{"compound": "otherwise H-covered Si(001)-2×1", "system": "reaction SiH2* → Si* + H2(g) (elimination from an adsorbed fragment; the group's H leaves with one of its own H atoms) bridging the two atoms of one dimer (Si and Si), 2.36 nm² cell", "method": "transition-state theory on r2SCAN+rVV10", "remark": "not checked against measurements; a higher saddle may lie on the way", "common logarithm of the reaction rate constant over the barrier (s⁻¹) at T = 400 °C": 0.4, "common logarithm of the reaction rate constant over the barrier (s⁻¹) at T = 600 °C": 3.6, "common logarithm of the reaction rate constant over the barrier (s⁻¹) at T = 800 °C": 5.6, "common logarithm of the reaction rate constant over the barrier (s⁻¹) at T = 1000 °C": 7.0}
{"compound": "low-cristobalite SiO2(101) with 4.9 single silanol groups per square nanometre", "system": "reaction O-H* + Si2H6 → O-SiH3* + SiH4 (first ligand exchange), 1.63 nm² cell", "method": "transition-state theory on ωB97M-V//r2SCAN+rVV10 with a CCSD(T) cluster correction", "remark": "r2SCAN+rVV10 missed its lab check on barriers; a lower path may exist", "log10 of the rate constant in s⁻¹ from the adsorbed state at 300 °C": -5.0, "log10 of the rate constant in s⁻¹ from the adsorbed state at 400 °C": -2.6}
{"compound": "H-covered Si(110) surface, apart from the reacting sites", "system": "reaction Cl* + H* → HCl(g) (recombinative desorption) at two bonded surface atoms (Si-Cl and Ge-H), 1.25 nm² cell", "method": "transition-state theory on r2SCAN+rVV10", "remark": "this method missed its lab check on barriers; the products lie above the transition state", "common logarithm of the reaction rate constant over the barrier (s⁻¹) at T = 400 °C": -4.5, "common logarithm of the reaction rate constant over the barrier (s⁻¹) at T = 600 °C": -0.3, "common logarithm of the reaction rate constant over the barrier (s⁻¹) at T = 800 °C": 2.3, "common logarithm of the reaction rate constant over the barrier (s⁻¹) at T = 1000 °C": 4.1}
{"compound": "AlN(10-10) fully covered by NH2 on the top Al sites and H on the top N sites, one per site", "system": "reaction N-AlEt2* + NH3 → N-AlEt(NH2)* + C2H6 (co-reactant's ligand exchange; following N-H* + AlEt3 → N-AlEt2* + C2H6; the grafted Al is bonded to one N and one NH2 of the surface), 0.93 nm² cell", "method": "transition-state theory on r2SCAN+rVV10", "remark": "this method missed its lab check on barriers; a higher saddle may lie on the way", "log10 of the rate constant in s⁻¹ from the adsorbed state at 300 °C": 0.8, "log10 of the rate constant in s⁻¹ from the adsorbed state at 400 °C": 2.5}
{"compound": "H-terminated Ge(110) (one H per surface Ge atom)", "system": "etch step (*Ge)(*GeH)2GeF + HF(g) + H2O(g) → (*Ge)(*GeH)GeF2 + *GeH2 + H2O(g) (HF breaking the Ge-Ge chain bond, with H2O as the proton's relay), 1.36 nm² cell", "method": "transition-state theory on RPBE//r2SCAN+rVV10", "remark": "r2SCAN+rVV10 missed its lab check on barriers", "log10 of the rate constant in s⁻¹ for reaction from the adsorbed state at 25 °C": -29.2, "log10 of the rate constant in s⁻¹ for reaction from the adsorbed state at 250 °C": -11.6, "log10 of the rate constant in s⁻¹ for reaction from the adsorbed state at 600 °C": -2.3}
{"compound": "fluorinated (0001)-oriented alpha-phase Al2O3, fluorine areal density 15.3×10¹⁴ cm⁻²", "system": "ligand transfer F* + SiHCl(CH3)2 → Cl* + SiHF(CH3)2, which hands Cl to a top Al atom (originally bonded to 3 O and 3 F), 1.37 nm² cell", "method": "transition-state theory on rev-vdW-DF2//r2SCAN+rVV10", "remark": "r2SCAN+rVV10 missed its lab check on barriers; a surface atom is also pulled from its site", "log10 of the rate constant (s⁻¹) from the adsorbed state at 150 °C": -19.7, "log10 of the rate constant (s⁻¹) from the adsorbed state at 250 °C": -13.5, "log10 of the rate constant (s⁻¹) from the adsorbed state at 350 °C": -9.2}
{"compound": "amorphous InGaZnO4 with 6.9×10¹⁴ OH/cm²", "system": "reaction O-SiH2(NHtBu)* + H2O → O-SiH2(OH)* + tBuNH2 (co-reactant's ligand exchange; following O-H* + SiH2(NHtBu)2 → O-SiH2(NHtBu)* + tBuNH2; the grafted Si is bonded to one O of the surface), 1.16 nm² cell", "method": "transition-state theory on r2SCAN+rVV10", "remark": "this method missed its lab check on barriers; one patch of a glass that a learned potential made", "log10 of the rate constant in s⁻¹ from the adsorbed state at 300 °C": 8.7, "log10 of the rate constant in s⁻¹ from the adsorbed state at 400 °C": 9.3}